Calculated properties

compound & space group & case & theory & remark & result \\
\hline
Nb$_{2}$W$_{5}$C$_{2}$N$_{5}$ & P-6m2 & - & DFT (PBEsol) & - & density of states within about 0.4 eV of the Fermi energy 0.335 states/eV per atom \\
WNi$_{3}$ (10-10) surface & P6$_{3}$/mmc & film 8.7 angstroms in thickness & DFT (r2SCAN) & - & vacuum work function 4.87 eV \\
IrNi$_{3}$Cu$_{2}$ & P-3m1 & - & hybrid DFT (HSE06) & doubtful & formation energy per atom -0.03 eV atom⁻¹ \\
LaIrAuGa$_{2}$ & P4/nmm & - & DFT (LDA) & - & density of states within about 0.2 eV of the Fermi energy 0.706 states/eV per atom \\